{"formula": "densified a-SiO₂", "case": "reaction Si-O + NH3 → Si-NH2 + H-O of one molecule with one Si-O bond, at one 1.63 Å bond picked for a low product, with the attacked Si bonded to 4 O, and the leaving O to 2 Si at an angle of 138° to the bond", "xc": "rev-vdW-DF2 on r2SCAN+rVV10 geometries", "remark": "not checked against measurements; the glass is a bond-switching model; other bonds change too", "encounter complex energy relative to the infinitely separated molecule and glass [eV]": 0.41}
{"formula": "glassy InGaZnO₄", "case": "reaction Ga-O + NH3 → Ga-NH2 + H-O of one molecule with one Ga-O bond, at one 1.84 Å bond picked as typical, with the attacked Ga bonded to 4 O, and the leaving O to 2 Ga and 1 Zn at angles of 111° and 113° to the bond", "xc": "r2SCAN+rVV10", "remark": "not checked against measurements; a learned potential made the glass; other bonds change too; the search is unsure in glasses with a metal", "encounter complex energy relative to the infinitely separated molecule and glass [eV]": 1.02}
{"formula": "a-SiOₓ (x = 1.75, Si₄₀O₇₀ model)", "case": "reaction Si-Si + HBr → Si-Br + H-Si of one molecule with one Si-Si bond, at one 2.35 Å bond picked as typical, with the attacked Si bonded to 3 O and 1 Si, and the leaving Si to 3 O and 1 Si at angles of 106°, 109° and 117° to the bond", "xc": "r2SCAN on r2SCAN+rVV10 geometries", "remark": "not checked against measurements; the glass is a bond-switching model", "encounter complex energy relative to the infinitely separated molecule and glass [eV]": 0.17}
{"formula": "glassy GeSe", "case": "reaction Ge-Ge + NH3 → Ge-NH2 + H-Ge of one molecule with one Ge-Ge bond, at one 2.5 Å bond picked for a low transition state, with the attacked Ge bonded to 4 Ge, and the leaving Ge to 3 Se and 1 Ge at angles of 92°, 93° and 148° to the bond", "xc": "r2SCAN+rVV10", "remark": "not checked against measurements; a learned potential made the glass", "encounter complex energy relative to the infinitely separated molecule and glass [eV]": 0.48}
{"formula": "glassy Nb₂O₅", "case": "reaction Nb-O + NH3 → Nb-NH2 + H-O of one molecule with one Nb-O bond, at one 1.84 Å bond picked for a low transition state, with the attacked Nb bonded to 5 O, and the leaving O to 2 Nb at an angle of 132° to the bond", "xc": "r2SCAN on r2SCAN+rVV10 geometries", "remark": "not checked against measurements; a learned potential made the glass; other bonds change too; the search is unsure in glasses with a metal", "encounter complex energy relative to the infinitely separated molecule and glass [eV]": -1.13}
{"formula": "organosilicate glass (SiCOH) with CH3/Si = 1 (Si₂₂C₂₂O₃₃H₆₆ model)", "case": "reaction Si-CH3 + HBr → Si-Br + CH4 of one molecule with one Si-CH3 bond, at one 1.85 Å bond picked for a low product, with the attacked Si bonded to 2 O and 2 C, and the leaving C to 3 H and 1 Si at angles of 111°, 111° and 112° to the bond", "xc": "r2SCAN+rVV10", "remark": "not checked against measurements; the glass is a bond-switching model", "encounter complex energy relative to the infinitely separated molecule and glass [eV]": -0.32}
{"formula": "amorphous SiOCN network in which 11% of the atoms are hydrogen (simulation cell Si₄₀O₄₀N₁₈C₁₀H₁₄)", "case": "reaction Si-C + HCl → Si-Cl + H-C of one molecule with one Si-C bond, at one 1.98 Å bond picked for a low product, with the attacked Si bonded to 2 O, 1 N and 1 C, and the leaving C to 2 H and 2 Si at angles of 97°, 109° and 140° to the bond", "xc": "r2SCAN on r2SCAN+rVV10 geometries", "remark": "not checked against measurements; the glass is a bond-switching model", "encounter complex energy relative to the infinitely separated molecule and glass [eV]": -0.30}
{"formula": "glassy La₂Si₂O₇", "case": "reaction La-O + NH3 → La-NH2 + H-O of one molecule with one La-O bond, at one 2.68 Å bond picked as typical, with the attacked La bonded to 7 O, and the leaving O to 1 Si and 3 La at angles of 88°, 102° and 105° to the bond", "xc": "rev-vdW-DF2 on r2SCAN+rVV10 geometries", "remark": "not checked against measurements; a learned potential made the glass; other bonds change too; the search is unsure in glasses with a metal; includes a lasting rearrangement of the glass", "encounter complex energy relative to the infinitely separated molecule and glass [eV]": 1.02}
{"formula": "fluorinated silica glass (SiOF) at 7 at.% F (simulated as Si₃₆F₈O₆₈)", "case": "reaction Si-O + H2S → Si-SH + H-O of one molecule with one Si-O bond, at one 1.59 Å bond picked as typical, with the attacked Si bonded to 1 F and 3 O, and the leaving O to 2 Si at an angle of 153° to the bond", "xc": "r2SCAN on r2SCAN+rVV10 geometries", "remark": "not checked against measurements; the glass is a bond-switching model", "encounter complex energy relative to the infinitely separated molecule and glass [eV]": 0.01}
{"formula": "SiCO glass without hydrogen (carbon content 9 at.%, represented by Si₄₂C₁₀O₆₄)", "case": "reaction Si-O + CH3OH → Si-OCH3 + H-O of one molecule with one Si-O bond, at one 1.67 Å bond picked for a low transition state, with the attacked Si bonded to 4 O, and the leaving O to 2 Si at an angle of 133° to the bond", "xc": "rev-vdW-DF2 on r2SCAN+rVV10 geometries", "remark": "not checked against measurements; the glass is a bond-switching model; other bonds change too", "encounter complex energy relative to the infinitely separated molecule and glass [eV]": -0.90}
{"formula": "glassy As₂Se₃", "case": "reaction As-Se + H2 → As-H + H-Se of one molecule with one As-Se bond, at one 2.67 Å bond picked for a low transition state, with the attacked As bonded to 3 Se, and the leaving Se to 2 As at an angle of 108° to the bond", "xc": "r2SCAN on r2SCAN+rVV10 geometries", "remark": "not checked against measurements; a learned potential made the glass", "encounter complex energy relative to the infinitely separated molecule and glass [eV]": 0.39}
{"formula": "amorphous WO3", "case": "reaction W-O + H2S → W-SH + H-O of one molecule with one W-O bond, at one 1.7 Å bond picked for a low product, with the attacked W bonded to 4 O, and the leaving O to 1 W", "xc": "PBE0-D3(BJ) on r2SCAN+rVV10 geometries", "remark": "not checked against measurements; a learned potential made the glass; other bonds change too; its cells are open ones, with large voids; the search is unsure in glasses with a metal", "encounter complex energy relative to the infinitely separated molecule and glass [eV]": -0.29}